* low-density non-crystalline InGaZnO₄ (mass density 5.53 g/cm³), O atom (bonded to 2 In, 1 Ga and 1 Zn; 3.10 Å from the defect) at an O vacancy (charge +2; the missing O was bonded to 1 In, 1 Ga and 1 Zn; nearest metals Zn at 2.4 Å, In at 2.5 Å, Ga at 2.7 Å, Zn at 3.0 Å and In at 3.2 Å): r2SCAN (remark: such values missed their lab check; a learned potential made the glass) quadrupole coupling C_Q of ¹⁷O -2.89 MHz, field-gradient asymmetry η 0.73